With r²SCAN, we obtain for the (311) twin boundary in rutile SnO2 (remark: from thin grains and few k-points, so it can be tenths of an eV off) a highest occupied level relative to the bulk valence band maximum of 0.24 eV and an E_LUL − E_CBM,bulk of -0.03 eV.
With r²SCAN+rVV10 on rescaled rev-vdW-DF2 geometries, we obtain for bromine incorporated at one Si lattice site 1.5 Å beneath the IrSi(011) surface (Si-terminated) (b < a < c setting) (remark: the same calculation in rev-vdW-DF2 missed its lab check on pure metals; metastable, as the impurity lies over 1 eV lower away from the site; reference state: a whole plane shifted sideways, so it may depend on the slab's size) an E_seg (vs. equivalent site 4.5 Å deep, negative when this site is preferred) of 0.04 eV.
Calculations on the reaction Ga(CH3)3(g) → Ga(CH3)2* + CH3* (dissociative adsorption; Ga(CH3)2 goes to the N atom and CH3 to the Ga atom) at two bonded surface atoms (bare Ga and bare N) on clean GaN(11-20) (1.14 nm² cell) with rev-vdW-DF2//r²SCAN+rVV10 (remark: not checked against measurements) yield a reaction energy ΔE, separated reactants → product of -1.80 eV.
With LAK on r²SCAN geometries, we obtain for an O atom (neighbours Ga at 1.86 Å (which has 5 O), Zn at 1.87 Å (4 O), In at 2.05 Å (5 O); 2.51 Å from the defect) at an O vacancy (charge +2; the missing O was bonded to 2 In and 2 Zn; nearest metals Zn at 2.2 Å, Zn at 2.4 Å, In at 2.5 Å, In at 2.7 Å and Ga at 2.9 Å) in non-crystalline In–Ga–Zn oxide with [In]:[Ga]:[Zn] = 2:1:1 (remark: such values missed their lab check; a learned potential made the glass; includes a lasting rearrangement of the glass) a ¹⁷O quadrupolar coupling constant C_Q of 3.22 MHz and an electric field gradient asymmetry parameter of 0.13.
Calculations on the reaction Ru(cymene)* + O* → Ru(cyclo[C(C(CH3)2)CHCHC(CH3)CHCH])* + OH* on Ru(0001) (cymene: p-cymene) with rev-vdW-DF2 (remark: the barrier may be too low, as DFT didn't follow the whole path) yield a length of the breaking C-H bond in the transition state of 1.52 Å, a H-O bond length in the transition state (forming bond) of 1.10 Å, a modulus of the imaginary harmonic frequency of the transition structure on a rigid slab of 580 cm⁻¹, a net Bader charge of the adsorbate at the transition state of -0.41 e and an E_ZPE(TS) − E_ZPE(IS) of -0.16 eV.
Calculations on GaN (P63mc) with Ge on 1.39% of the Ga sites (6.1×10²⁰ cm⁻³) (periodic array of neutral dopants, at the undoped r2SCAN lattice, no spin-orbit coupling) with r²SCAN (remark: not checked against measurements) yield an energy shift of the top of the valence band on doping, with the cores of the host atoms lined up of -0.031 eV, an unfolded weight at the valence band edge E_v of 99 %, a Ge share of the VB edge of 0.1 %, a shift of the conduction band minimum on doping, referenced to the host atomic cores of -0.063 eV, an unfolded weight at the conduction band edge E_c of 99 % and a Ge contribution to the conduction band minimum of 1.2 %.
Calculations on the gas-phase reaction TaCl5 → TaCl4 + Cl with r²SCAN-D4//PBE0-D3(BJ) yield a bond dissociation enthalpy (BDE) at 298 K of 364.2 kJ/mol.
Calculations on the gas-phase dissociation W(CO)4(CNMe) → W(CO)3(CNMe) + CO (CNMe: methyl isocyanide) with r²SCAN-D4//ωB97X-D3(BJ) (remark: not checked against measurements) yield a BDE(0 K) of 2.09 eV.
Calculations on a surface Co atom (bonded to 7 Si, and to Cl of the adsorbate; 0.5 Å below the adsorbate-free surface's top heavy atom) beside reacted SiHCl3 (split into Cl2Si (on Co and Si), H (on Si) and Cl (on Co and Si)) on CoSi2(111) (bare, Si-Co-Si termination) (surface coverage 0.91 nm⁻²) with PBEsol ΔSCF on r²SCAN+rVV10 geometries (remark: its lab check passed, but had no case like this; other products may be lower) yield a ΔBE(Co 2p3/2) vs. the substrate peak of -0.27 eV.
Calculations on the complex of Sn(C2H5)Cl3 with Al(C2H5)2Cl formed when SnCl4 and Al(C2H5)3 exchange ligands in the gas phase (spin singlet) with PBE0-D3(BJ)//ωB97X-D3(BJ) (remark: not checked against measurements) yield an enthalpy relative to the separated reactants at 298 K of -177.8 kJ/mol.
Calculations on the reaction H2(g) + Cl* → H* + HCl(g) (exchange with a surface group; the two bonds swap partners) at a surface Si atom on Si(001)-(2×1)-Cl surface, one C atom located just below the surface reaction site (surface supercell of 2.36 nm²) with r²SCAN+rVV10 yield a transition-state interatomic distance of the H–Si bond made in the reaction of 1.68 Å, a transition-state interatomic distance of the H–Cl bond made in the reaction of 1.70 Å, a d(H–H) at the TS (bond cleaved) of 0.90 Å, a TS bond length of the Si–Cl bond that is cleaved of 2.67 Å and a lower bound on the TS imaginary frequency of 594 cm⁻¹.
With rev-vdW-DF2, we obtain for the band of the Si-O stretch of OH bonded to Si (mixed with the motion of the slab's own bonds; the lower in wavenumber of 2 such; one mode per cell) at the reacting site before the step O-H* + SiCl4 → O-SiCl3* + HCl on amorphous SiO2 surface model (OH coverage = 4.1 nm⁻²) (simulation cell of 1.5 nm²) (remark: such values missed their lab check in r2SCAN+rVV10; one small patch, and a learned potential made the glass; less sure, as it couples to atoms that were held) a harmonic wavenumber of 897 cm⁻¹.
Calculations on a surface Si atom (bonded to 3 Si, and to O of the adsorbate; level with the adsorbate-free surface's top heavy atom) beside reacted butanal (turned into C4H9O (with H from the slab, on Si)) on H-terminated Si(100)-(2×1) (one H per dimer atom) (surface coverage 0.85 nm⁻²) with r²SCAN+rVV10 (remark: other products may be lower) yield a shortest Si–Si bond of 2.36 Å, a largest bond length d(Si–Si) of 2.41 Å and a distance from surface Si to the bonded O atom of the adsorbate of 1.65 Å.
Calculations on interstitial O in amorphous In-Ga oxide (In:Ga = 1:1) (at a site where it rests at charge 0 as a peroxide ion, with O bonded to In at 2.19 Å, In at 2.24 Å, Ga at 2.33 Å, and O bonded to Ga at 1.87 Å, In at 2.36 Å, Fermi level at the conduction band minimum, against ½O2) with HISS (remark: a learned potential made the glass; not checked against measurements, and a related check on crystals missed; a single hole may be bound too weakly; one site in one model) yield a formation energy at charge -1 of -0.04 eV.
With transition-state theory on optB88-vdW//r²SCAN+rVV10, we obtain for the reaction OH* + SiMe3(NHSiMe3) → hmds* + H2O (SiMe3(NHSiMe3) = hexamethyldisilazane) on amorphous HfO2 film surface with an areal OH density of 6.7/nm² (lateral cell area 1.19 nm², under 10 Pa of gas) (remark: r2SCAN+rVV10 missed its lab check on sticking probabilities; one patch of a glass that a learned potential made; with estimated vibrations) a log10 of the rate constant from the adsorbed state in s⁻¹ at 250 °C of 1.2.
With HSE06 on r²SCAN geometries, we obtain for an In atom (neighbours O at 2.05, 2.10, 2.17, 2.18 and 2.20 Å; nearest metal Zn at 3.00 Å; 3.73 Å from the defect) at interstitial H (charge +1; as a hydroxyl; nearest metals Zn at 2.3 Å, Zn at 2.3 Å, Zn at 2.7 Å, Zn at 2.7 Å and Ga at 2.8 Å) in amorphous In-Ga-Zn oxide (In:Ga:Zn = 2:1:3) (remark: such values missed their lab check, which had only other elements; a learned potential made the glass) a nuclear quadrupole interaction constant C_Q(¹¹⁵In) of 37 MHz and an electric field gradient asymmetry parameter of 0.74.